Simulation summary

crystal & case & theory & remark & O 1s binding energy shift in the initial-state approximation, relative to the O mean in the pristine film [eV] & O 1s binding energy shift in the initial-state approximation, relative to the same atom without the defect [eV] \\
\hline
amorphous Ga-Zn oxide (Ga:Zn = 2:1) & O atom (bonded to 3 Ga and 1 Zn; 3.00 Å from the defect) at interstitial H (charge -1; as a hydroxyl; nearest metals Zn at 2.3 Å, Ga at 2.4 Å, Ga at 2.5 Å, Ga at 2.7 Å and Ga at 2.8 Å) & r2SCAN & not checked against measurements; a learned potential made the glass; metals trap two of the electrons; includes a lasting rearrangement of the glass; without the cell's charged background, about 0.2 eV higher per unit of positive charge; with the core hole its sign may differ & 0.58 & 0.15 \\
a-In-Ga-O (cation ratio In:Ga = 1:2) & O atom (bonded to 1 In and 2 Ga; 2.94 Å from the defect) at interstitial H (charge +1; as a hydroxyl; nearest metals In at 2.5 Å, In at 2.5 Å, In at 2.7 Å, Ga at 2.7 Å and Ga at 2.7 Å) & r2SCAN & not checked against measurements; a learned potential made the glass; without the cell's charged background, about 0.2 eV higher per unit of positive charge; with the core hole its sign may differ & 0.33 & -0.10 \\